Simulation summary

At the DFT (PBEsol) level, RhAuCu2 [P4/mmm] shows a density of states N(E) averaged over approximately E_F ± 0.4 eV of 0.938 states/eV per atom.